DFT results

r²SCAN+rVV10 gives P63/mmc Na3P(10-10) on Fd-3m Si(111) a minimum distance across the interface d_min of 2.27 angstrom.
r²SCAN+rVV10 predicts that monoclinic Cu₆Sn₅(001) on top of SiO₂(101) [P4₃2₁2] has a minimum distance across the interface d_min of 2.00 angstrom.
r²SCAN+rVV10 gives Cmcm NiB(110) on I-42m Zr3GeO8(103) a minimum distance across the interface d_min of 1.36 angstrom and a dipole-induced potential shift at the interface of -0.227 eV.